Al$_4$P$_3$As (R-3m) by PBEsol → volume 16.5 Å³ per atom